LaPTe, (010) film, about 8 Å thick (on the ordered crystal's own axes), with S for the outermost Te by PBEsol => mean nearest-neighbor separation 2.596 Å, distance between the outermost atomic planes 6.319 Å, distance from a substituent to the closest unsubstituted atom of the slab 2.751 Å
RhTeBr [P3m1], nanosheet, 3-layer stack by r²SCAN+D3(BJ) => mean nearest-neighbor separation 2.598 Å, distance between the outermost atomic planes 15.49 Å, average interlayer distance d 6.277 Å
FeHf3 [Cmcm] by r2SCAN (remark: doubtful) => mean nearest-neighbor separation 2.554 Å, length of lattice vector b 10.82 Å
BiPd5Se2 [I4/mmm], nanosheet, 1L nanosheet by r²SCAN+D3(BJ) => mean nearest-neighbor separation 2.572 Å, distance between the outermost atomic planes 6.739 Å, lattice parameter a 4.123 Å